First-principles data

Cl substituting for Mo at the coincidence interface of tetragonal MoSi2(110) with TiN(001), one solute atom per 1.06 nm², matched at 6:12 surface cells, rotated by 1.7°, TiN strained by 2.7% and -3.8%
functional: RPBE
remark: not checked against measurements; an idealized interface, with no sites tried inside the TiN; the solute relaxes over 1 Å off that site
segregation energy at the most stable site, relative to a substitutional site in bulk MoSi₂ (negative = favorable segregation): -4.21 eV

Sb_Si at the coincidence interface of tetragonal MoSi₂(110) with α-quartz SiO₂(0001) terminated by O, one solute atom per 1.59 nm², matched at 9:7 surface cells, rotated by 19°, SiO2 strained by 4.4% and 4%
functional: PBEsol
remark: not checked against measurements; an idealized interface, with no sites tried inside the SiO2; the partner has distorted
segregation energy at the most stable site, relative to a substitutional site in bulk MoSi₂ (negative = favorable segregation): -1.73 eV

Ru substituting for Si at the coincidence interface of tetragonal MoSi₂(110) with Si-terminated 3C-SiC(111), one solute atom per 0.71 nm², matched at 4:9 surface cells, rotated by 0.1°, SiC strained by -2% and -2.3%
functional: RPBE
remark: not checked against measurements; an idealized interface, with no sites tried inside the SiC
segregation energy at the most stable site, relative to a substitutional site in bulk MoSi₂ (negative = favorable segregation): -2.87 eV

Mn substituting for Mo at the coincidence interface of tetragonal MoSi2(110) with Ti(0001), one solute atom per 0.71 nm², matched at 4:9 surface cells, rotated by 0.1°, Ti strained by 2.8% and 2.5%
functional: RPBE
remark: not checked against measurements; an idealized interface, with no sites tried inside the Ti
segregation energy at the most stable site, relative to a substitutional site in bulk MoSi₂ (negative = favorable segregation): -0.81 eV